DFT results

Within r²SCAN, a neutral missing Ag atom in AgPdZr2F11 (space group #12) (Ag-rich conditions) is found to have a defect formation enthalpy ΔH_f of 0.9 eV.

A neutral missing Nb atom in D022 niobium trialuminide (Nb-rich conditions) was studied in r²SCAN, where its defect formation enthalpy ΔH_f equals 2.8 eV.